{"compound": "AlIn3", "space_group": "P6_3/mmc", "method": "HSE06", "theoretical band gap [eV]": 0.00}